* ScAl (Pm-3m), dissolved Zr, rich limits set by the pure elements or spontaneous vacancies, ignoring other compounds: optB86b-vdW on r²SCAN geometries (remark: the same calculation in r2SCAN missed its lab check; this route is in doubt) equilibrium activation energy for diffusion by the Sc vacancy mechanism, relative to its most stable site (Sc-rich limit) 3.20 eV, equilibrium activation energy for diffusion by the Sc vacancy mechanism, relative to its most stable site (Al-rich limit) 1.69 eV